Calculated properties

At the HISS level, Cu2SnP2(10-11) surface [P-3m1] (5.9 Å thick film) shows an electronic density of states near the Fermi level (within about 0.2 eV) of 0.419 states/eV per atom.
According to DFT (LDA), FeNi5(110) surface [P4/mmm] (3.5 Å thick film) has a work function Φ of 4.9 eV.
At the SCAN+rVV10 level, manganese on the silicon site in CdSiP2 [I-42d] (sublattice concentration 1/10) shows a net spin magnetic moment per cell of 3 μB and a largest local spin magnetic moment μ_spin of 3.445 μB.
According to TPSS, CaMg4Ge3 [P4/mmm] has an electronic density of states near the Fermi level (within about 0.4 eV) of 0.208 states/eV per atom.
According to DFT-PBEsol, Er substituting for In in zinc-blende InP [F-43m] (1 in 16) (remark: doubtful) has a ΔE_sub of -0.7 eV.
According to DFT (r2SCAN), Re substituting for W in TiNbWAl5 [P4/mmm] (1 in 4) has a cell parameter a of 3.910 Å, a c-axis length of 8.243 Å, a mean distance between the dopant and its 12 nearest neighbours of 2.790 Å and a relative change in volume per atom of -0.262 %.
According to DFT-PBEsol, indium on the zinc site in Ir2CoZn [Cm] (sublattice concentration 1/9) has an electronic density of states near the Fermi level (within about 0.4 eV) of 0.943 states/eV per atom, a spin polarization ratio near the Fermi energy of -21.04 %, a net spin magnetic moment per cell of 19.29 μB and a largest local spin magnetic moment μ_spin of 1.725 μB.
At the HSE12 level, a (110) film of Y2NiZn (about 10 Å thick, with Sc for the outermost Y) shows a calculated VBM–CBM gap of 0.0 eV.
At the DFT-PBEsol level, MnNiN2 [I-42d] shows an electronic density of states near the Fermi level (within about 0.4 eV) of 0.691 states/eV per atom.
At the DFT (r2SCAN) level, Y3Se2(10-11) surface [R-3c] (11.3 Å thick film) shows a ⟨dNN⟩ of 2.785 Å, a slab thickness between the outermost nuclei of 10.31 Å and a smallest interatomic separation of 2.731 Å.
At the mBEEF level, a neutral vacancy on the silicon sublattice (next to 1 Co, 3 Ni, 3 Pt and 3 Si) in CoPtNiSi3 [R3m] (24 atoms/cell) shows an electronic density of states near the Fermi level (within about 0.4 eV) of 0.477 states/eV per atom.
According to DFT (LDA), TiNiSi [P-62m] has an electronic density of states near the Fermi level (within about 0.4 eV) of 0.684 states/eV per atom.
At the SevenNet-0 (machine-learned potential) level, Zr2Ir3In2 [R-3m] shows an elastic stiffness c44 of 23.49 GPa and a VRH Poisson's ratio of 0.408.
According to rVV10, a neutral copper interstitial in I [P2/c] (32 atoms/cell) has a greatest distance moved by any host atom of 0.162 Å.
According to DFT (r2SCAN), ScInS2(11-20) surface [R-3m] (5.5 Å thick film) has an E_vac − E_CBM of 3.7 eV.
According to DFT (LDA), Ti3Fe5RuGe3 [Imm2] has a calculated VBM–CBM gap of 0.0 eV.